Computed values

With DFT-r2SCAN, we obtain for CaLaGa3O7 [Cmm2] a m*_DOS (electrons) of 0.41 m_0, an effective conduction band density of states (300 K) of 6.7e+18 per cm³, an energy offset of the second conduction band from the first of 1.29 eV, a hole effective mass of 2.3 m_0, a DOS effective mass m*_DOS (holes) of 2.9 m_0 and a VB effective density of states at 300 K of 1.3e+20 per cm³.

With r²SCAN+rVV10, we obtain for C12H22CoN4O6 [P-1] a m*_DOS (electrons) of 17 m_0, an effective conduction band density of states (300 K) of 1.7e+21 per cm³, an E(next same-spin CB) − E(lowest CB) of 1.45 eV, a separation between Ec↑ and Ec↓ of 1.68 eV, a hole effective mass of 47 m_0 and a DOS effective mass m*_DOS (holes) of 10 m_0.

With DFT-r2SCAN, we obtain for Sr2IrNbO6 [C2/m] a m*_DOS (electrons) of 2.3 m_0, an effective conduction band density of states (300 K) of 8.5e+19 per cm³, an energy offset of the second conduction band from the first of 0.19 eV, a hole effective mass of 2.2 m_0, a DOS effective mass m*_DOS (holes) of 7.6 m_0 and a VB effective density of states at 300 K of 5.2e+20 per cm³.

With DFT-r2SCAN, we obtain for AgAuF4 [Fddd] a m*_DOS (electrons) of 11 m_0, an effective conduction band density of states (300 K) of 8.9e+20 per cm³, an energy offset of the second conduction band from the first of 0.00 eV, a hole effective mass of 7.1 m_0, a DOS effective mass m*_DOS (holes) of 8.8 m_0 and a VB effective density of states at 300 K of 6.6e+20 per cm³.

With r²SCAN+U, we obtain for Ba3 Fe1 Ge5 O14 [C2] a m*_DOS (electrons) of 0.40 m_0, an effective conduction band density of states (300 K) of 6.4e+18 per cm³, an E(next same-spin CB) − E(lowest CB) of 1.66 eV, a separation between Ec↑ and Ec↓ of 0.00 eV, a hole effective mass of 13 m_0 and a DOS effective mass m*_DOS (holes) of 7.3 m_0.

With r²SCAN+rVV10, we obtain for Eu1 I8 Sn3 [R-3m] a m*_DOS (electrons) of 0.49 m_0, an effective conduction band density of states (300 K) of 8.6e+18 per cm³, an E(next same-spin CB) − E(lowest CB) of 0.04 eV, a separation between Ec↑ and Ec↓ of 0.00 eV, a hole effective mass of 15 m_0 and a DOS effective mass m*_DOS (holes) of 5.9 m_0.

Calculations on ordered Zr0.75Ti0.25O2 [I-42m] with DFT-r2SCAN yield a m*_DOS (electrons) of 6.3 m_0, an effective conduction band density of states (300 K) of 4e+20 per cm³, an energy offset of the second conduction band from the first of 0.15 eV, a hole effective mass of 2.3 m_0, a DOS effective mass m*_DOS (holes) of 3.8 m_0 and a VB effective density of states at 300 K of 1.9e+20 per cm³.

With r²SCAN+rVV10, we obtain for As4 Ca2 Ce1 Th1 [P2/m] a m*_DOS (electrons) of 12 m_0, an effective conduction band density of states (300 K) of 1e+21 per cm³, an energy offset of the second conduction band from the first of 0.04 eV, a hole effective mass of 1.0 m_0, a DOS effective mass m*_DOS (holes) of 1.5 m_0 and a VB effective density of states at 300 K of 4.5e+19 per cm³.

With r²SCAN+U, we obtain for LuYCr2O8 [F222] a m*_DOS (electrons) of 5.4 m_0, an effective conduction band density of states (300 K) of 3.1e+20 per cm³, an E(next same-spin CB) − E(lowest CB) of 0.28 eV, a separation between Ec↑ and Ec↓ of 0.66 eV, a hole effective mass of 4.8 m_0 and a DOS effective mass m*_DOS (holes) of 5.8 m_0.

With r²SCAN+rVV10, we obtain for C13H13CuN3O3 [P21] a m*_DOS (electrons) of 2.6 m_0, an effective conduction band density of states (300 K) of 1e+20 per cm³, an E(next same-spin CB) − E(lowest CB) of 0.16 eV, a separation between Ec↑ and Ec↓ of 1.27 eV, a hole effective mass of 3.2 m_0 and a DOS effective mass m*_DOS (holes) of 2.4 m_0.

With DFT-r2SCAN, we obtain for Ag3 Be1 F5 [I4/mcm] a m*_DOS (electrons) of 0.46 m_0, an effective conduction band density of states (300 K) of 7.9e+18 per cm³, an energy offset of the second conduction band from the first of 3.52 eV, a hole effective mass of 2.9 m_0, a DOS effective mass m*_DOS (holes) of 9.4 m_0 and a VB effective density of states at 300 K of 7.2e+20 per cm³.

Calculations on Mn5 O18 Te3 Zn4 [C2/c] with r²SCAN+U yield a m*_DOS (electrons) of 0.33 m_0, an effective conduction band density of states (300 K) of 4.7e+18 per cm³, an E(next same-spin CB) − E(lowest CB) of 1.54 eV, a DOS effective mass m*_DOS (holes) of 17 m_0, a VB effective density of states at 300 K of 1.7e+21 per cm³ and a ΔE to next VB (same spin) of 0.05 eV.